Simulation summary

- tantalum(III) nitride (TaN) (space group P6̄2m), point defect Wᵢ: PBEsol on r2SCAN geometries (remark: not checked against measurements; may not be converged with the cell's size) solution energy (against bulk W) 10.20 eV
- an extra Tl atom in fluorosilicate glass (SiOF) with 7% F, charge +3, Fermi level at mid-gap, mean over cells' lowest sites: r2SCAN+rVV10 on r2SCAN geometries (remark: not checked against measurements; the glass is a bond-switching model) solution energy (against bulk Tl) 9.50 eV, solution energy (against a free Tl atom) 7.15 eV
- aluminium (Al) (space group Fm3̄m), point defect Pᵢ, P dissolved from P2 gas into its most stable position, adjacent to 6 Al, with off-site displacement of host Al: r2SCAN+rVV10 on rescaled r2SCAN geometries (remark: not checked against measurements) solution energy (without zero-point energy) 1.51 eV, solution energy (with zero-point energy from r2SCAN) 1.54 eV
- added W atom in a-SiCN:H (H content 21 at.%), charge state q = +4, electron chemical potential at midgap, average over the cells' most stable sites: DD-PBE0 on r2SCAN geometries (remark: not checked against measurements; the glass is a bond-switching model; the guest binds to a flaw of the glass in some cells; the glass settled further in some cells) solution energy (against a free W atom) -0.86 eV
- Rh interstitial in a-SnO₂, charge state q = +3, electron chemical potential at midgap, average over the cells' most stable sites: r2SCAN+rVV10 on r2SCAN geometries (remark: not checked against measurements; a learned potential made the glass; charge or spin leaves the guest in some cells) solution energy (against bulk Rh) -1.91 eV, solution energy (against a free Rh atom) -7.70 eV
- Ni3Si (space group Pm-3m), interstitial Sn: PBEsol on r2SCAN geometries (remark: not checked against measurements; a lower, disordered structure isn't counted; it pushes an atom of Ni off its site) solution energy (against bulk Sn) 5.12 eV
- an extra Y atom in hydrogenated amorphous silicon, with 10% H, charge 0, mean over cells' lowest sites: r²SCAN (remark: not checked against measurements; a learned potential made the glass; charge or spin leaves the guest in some cells; the glass settled further in some cells) solution energy (against bulk Y) -1.16 eV, solution energy (against a free Y atom) -5.27 eV
- titanium disilicide (TiSi₂) (space group Cmcm), N trapped at a vacancy of Si, energetically preferred Si site, 3 Si and 2 Ti around N, vacancy creation energy counted, N supplied by N₂ gas, removed Si transferred to its elemental reservoir: RPBE on rescaled r2SCAN geometries (remark: not checked against measurements) solution energy (without zero-point energy) 1.63 eV, solution energy (with zero-point energy from r2SCAN) 1.67 eV
- an extra Mo atom in amorphous SrTiO3, charge +2, Fermi level at mid-gap, mean over cells' lowest sites: DD-PBE0 on r2SCAN geometries (remark: not checked against measurements; a learned potential made the glass; charge or spin leaves the guest in some cells) solution energy (against a free Mo atom) -4.93 eV
- tungsten mononitride (WN) (space group Pm3̄m), He trapped at a vacancy of N, He next to 5 N, including the vacancy's formation, He taken from He gas, removed N referred to the pure element: RPBE on rescaled r2SCAN geometries (remark: not checked against measurements; a site further from the vacancy may bind it more) solution energy (without zero-point energy) 4.10 eV, solution energy (with zero-point energy from r2SCAN) 4.22 eV
- elemental ruthenium (Ru) (space group P6₃/mmc), point defect Ir_Ru: PBEsol on r2SCAN geometries (remark: not checked against measurements) solution energy (against bulk Ir) -0.25 eV
- an extra Rh atom in amorphous SiOₓ with x = 1.5, charge +2, Fermi level at mid-gap, mean over cells' lowest sites: r2SCAN+rVV10 on r2SCAN geometries (remark: not checked against measurements; the glass is a bond-switching model; the glass settled further in some cells; charge or spin leaves the guest in some cells) solution energy (against bulk Rh) 3.88 eV, solution energy (against a free Rh atom) -1.91 eV